Computed values

At the DFT-PBEsol level, Ba1 Ca1 Si1 [Pnma, no. 62] shows a formation energy of -0.46 eV atom⁻¹.
At the RPA@r²SCAN level, Ga5 N6 Sc1 [Cm, no. 8] shows a formation energy of -0.76 eV atom⁻¹.